At the hybrid DFT (HSE06) level, AuGd15Ca8O32 [R-3m] shows a V/N of 16.3 Å3/atom.

At the DFT (r2SCAN) level, PdRbCsTeO5 [P21/m] shows a total magnetic moment per atom of 0.00 μB per atom.

According to r2SCAN+U+rVV10, Cu2CaO4 [I41/a] has an E_form of -1.49 eV/atom.

At the r2SCAN+rVV10 level, Lu5Se6S2 [P4332] shows an E_form of -1.98 eV/atom.

At the hybrid DFT (HSE06) level, RhGa2ScO6 [P21/m] shows a calculated min. direct gap of 3.53 eV and a calculated band gap including spin-orbit coupling of 3.40 eV.

At the DFT (r2SCAN) level, Ti9Ta3Pd16 [P4/mmm] shows a total magnetic moment per atom of 0.00 μB per atom.

At the DFT (r2SCAN) level, a (20-1)-oriented surface of ordered Cs0.5Rb0.5SnP [P21/m] shows a specific surface energy of 0.24 J m-2.

According to r2SCAN+rVV10, a (010)-oriented surface of ZrMg3Ca6Li2S12 [Cm] has a specific surface energy of 0.85 J m-2.

At the DFT (r2SCAN) level, a (010)-oriented surface of Al3CuLi2Ge6N12 [Pc] shows an E_vac − E_VBM of 4.79 eV.

According to DFT (r2SCAN), Zr6Pd16In7 [Fm-3m] has a density ρ of 9.67 g/cm^3, a ΔE vs. competing phases of 136 meV/atom, a cohesive energy of the solid of 4.63 eV/atom and a DOS(EF) of 0.56 per eV per atom.

According to DFT (r2SCAN), Na2TiTaAl4 [P4/mmm] has a modulus of rigidity (G) of 32 GPa and an elastic modulus of 81 GPa.

According to DFT (r2SCAN), the neutral point defect V_O in Rh3NiO8 [P2] (at the O-rich extreme) has an E_f of 2.21 eV.